DFT results

PbHgSe2 [P3m1]
functional: DFT-PBEsol
a-axis length: 4.345 Å
c-axis length: 8.129 Å
mass per unit volume: 7.070 g cm⁻³
average nearest-neighbor distance: 2.718 Å

AlAs3GaIn [P3m1]
functional: DFT-PBE
a-axis length: 4.158 Å
c-axis length: 10.23 Å
mass per unit volume: 4.730 g cm⁻³
average nearest-neighbor distance: 2.512 Å

InGaP2 [P3m1]
functional: DFT (LDA)
a-axis length: 3.954 Å
c-axis length: 13.10 Å
mass per unit volume: 4.615 g cm⁻³
average nearest-neighbor distance: 2.401 Å
shortest P–X distance (X in the first shell): 2.338 Å
first-shell P bond distance (max.): 2.526 Å

HfZrO4 [P21], +1.5% biaxial strain in the (010) plane
functional: DFT-PBEsol
a-axis length: 5.101 Å
b lattice parameter: 5.000 Å
c-axis length: 5.310 Å
mass per unit volume: 8.183 g cm⁻³
average nearest-neighbor distance: 2.070 Å
shortest Zr–X distance (X in the first shell): 2.052 Å

HfTa2Ge6 [C222]
functional: DFT-r2SCAN
a-axis length: 5.013 Å
b lattice parameter: 8.642 Å
c-axis length: 6.830 Å
mass per unit volume: 10.96 g cm⁻³
average nearest-neighbor distance: 2.676 Å
shortest Hf–X distance (X in the first shell): 2.726 Å

alpha-quartz SiO2 [P3221], at 5 GPa
functional: DFT-PBE
a-axis length: 4.813 Å
c-axis length: 5.350 Å
mass per unit volume: 2.788 g cm⁻³
average nearest-neighbor distance: 1.620 Å
shortest O–X distance (X in the first shell): 1.620 Å
first-shell O bond distance (max.): 1.627 Å
experimental value: SiO2 (low quartz (α-quartz), P3121) at ambient pressure: a = 4.913 Å; SiO2 (β-quartz (low-temperature, trigonal), P3121) at ambient pressure: density 2.65 g/cm³ (298 K)

CO4Si [I41md], ε_[110] = -2.4%, uniaxial
functional: DFT-r2SCAN
a-axis length: 5.448 Å
c-axis length: 7.617 Å
mass per unit volume: 3.060 g cm⁻³
average nearest-neighbor distance: 1.409 Å
shortest C–X distance (X in the first shell): 1.160 Å
first-shell C bond distance (max.): 1.160 Å

Co7Fe8Ni [P4/mmm], +2% equibiaxial strain in (001)
functional: DFT-PBE
a-axis length: 2.903 Å
c-axis length: 22.11 Å
mass per unit volume: 8.178 g cm⁻³
average nearest-neighbor distance: 2.472 Å
shortest Co–X distance (X in the first shell): 2.457 Å
first-shell Co bond distance (max.): 2.482 Å

MoSiC2 [P3m1], at 8 GPa
functional: DFT-PBEsol
a-axis length: 3.061 Å
c-axis length: 21.67 Å
mass per unit volume: 5.594 g cm⁻³
average nearest-neighbor distance: 1.912 Å
average of the 4 shortest interatomic distances from the Mo site: 2.002 Å

ordered CuIn0.5Ga0.5Te2 [I-4], ε_[001] = +1.5%, uniaxial
functional: DFT-PBEsol
a-axis length: 6.044 Å
c-axis length: 12.36 Å
mass per unit volume: 6.047 g cm⁻³
average nearest-neighbor distance: 2.594 Å
shortest Te–X distance (X in the first shell): 2.547 Å
first-shell Te bond distance (max.): 2.799 Å

CuIrNi [I4mm], at 3 GPa
functional: DFT-r2SCAN
a-axis length: 2.626 Å
c-axis length: 10.53 Å
mass per unit volume: 14.39 g cm⁻³
average nearest-neighbor distance: 2.509 Å
average of the 12 shortest interatomic distances from the Ir site: 2.597 Å

AlB5N6 [Amm2]
functional: PBE+D3(BJ)
a-axis length: 6.626 Å
b lattice parameter: 2.589 Å
c-axis length: 13.75 Å
mass per unit volume: 2.324 g cm⁻³
average nearest-neighbor distance: 1.475 Å
shortest N–X distance (X in the first shell): 1.377 Å

CSnTi2 MAX phase, +0.8% equibiaxial strain in (0001)
functional: DFT-PBEsol
a-axis length: 3.165 Å
c-axis length: 13.57 Å
mass per unit volume: 6.389 g cm⁻³
average nearest-neighbor distance: 2.332 Å
shortest Ti–X distance (X in the first shell): 2.131 Å
first-shell Ti bond distance (max.): 2.131 Å
experimental value: unstrained CSnTi2 (211 MAX phase, P63/mmc): a = 3.163, c = 13.679 Å, density 6.36 g/cm³ (theoretical density from lattice parameters)

BrNTa4 [P4mm]
functional: DFT-PBE
a-axis length: 3.188 Å
c-axis length: 10.09 Å
mass per unit volume: 13.25 g cm⁻³
average nearest-neighbor distance: 2.498 Å

GeO6Si2 [C222], +1.2% equibiaxial strain in (100)
functional: DFT-PBEsol
a-axis length: 5.083 Å
b lattice parameter: 9.157 Å
c-axis length: 5.737 Å
mass per unit volume: 2.796 g cm⁻³
average nearest-neighbor distance: 1.634 Å
shortest Ge–X distance (X in the first shell): 1.736 Å

BePPr3Se4 [P-43m], at 3 GPa
functional: DFT-PBEsol
a-axis length: 6.102 Å
mass per unit volume: 5.689 g cm⁻³
average nearest-neighbor distance: 2.476 Å
shortest Be–X distance (X in the first shell): 2.135 Å
first-shell Be bond distance (max.): 2.135 Å
volume change: -4.470 %

ordered Cd0.75Zn0.25S0.25Se0.75 [Cm]
functional: DFT-PBEsol
a-axis length: 15.51 Å
b lattice parameter: 4.151 Å
c-axis length: 7.238 Å
mass per unit volume: 5.404 g cm⁻³
average nearest-neighbor distance: 2.508 Å
lattice angle β of the conventional cell: 117.7 °

Sr2TiMnO6 [P4/mmm], +1.2% uniaxial strain along [110]
functional: DFT-PBEsol
remark: not the ground state
a-axis length: 3.867 Å
c-axis length: 7.615 Å
mass per unit volume: 5.455 g cm⁻³
average nearest-neighbor distance: 2.060 Å
shortest Ti–X distance (X in the first shell): 1.933 Å
first-shell Ti bond distance (max.): 1.949 Å

B8N7P [Pm], ε_[010] = +1.6%, uniaxial
functional: DFT-PBEsol
a-axis length: 4.579 Å
b lattice parameter: 2.676 Å
c-axis length: 8.786 Å
mass per unit volume: 3.378 g cm⁻³
average nearest-neighbor distance: 1.582 Å
shortest P–X distance (X in the first shell): 1.775 Å

Co2NaO4Tl [C2/m]
functional: PBE+U
a-axis length: 22.34 Å
b lattice parameter: 3.148 Å
c-axis length: 5.455 Å
lattice angle β of the conventional cell: 104.0 °

ordered GaP0.5As0.5 [Pmn21], +2% equibiaxial strain in (001)
functional: DFT-PBEsol
a-axis length: 4.003 Å
b lattice parameter: 8.010 Å
c-axis length: 5.432 Å
mass per unit volume: 4.678 g cm⁻³
average nearest-neighbor distance: 2.391 Å
shortest As–X distance (X in the first shell): 2.448 Å

ordered Ga0.6Al0.4P0.6As0.4 [R3m]
functional: DFT (LDA)
a-axis length: 3.888 Å
c-axis length: 47.65 Å
mass per unit volume: 4.041 g cm⁻³
average nearest-neighbor distance: 2.366 Å

Ti3MoSi3Ge [Pm]
functional: DFT-PBE
a-axis length: 5.017 Å
b lattice parameter: 3.630 Å
c-axis length: 7.044 Å
mass per unit volume: 5.473 g cm⁻³
average nearest-neighbor distance: 2.495 Å
lattice angle β of the conventional cell: 110.3 °

Hf2ZrBC2 [P3m1]
functional: DFT-PBE
a-axis length: 3.317 Å
c-axis length: 8.314 Å
mass per unit volume: 10.13 g cm⁻³
average nearest-neighbor distance: 2.342 Å
shortest C–X distance (X in the first shell): 2.313 Å
first-shell C bond distance (max.): 2.342 Å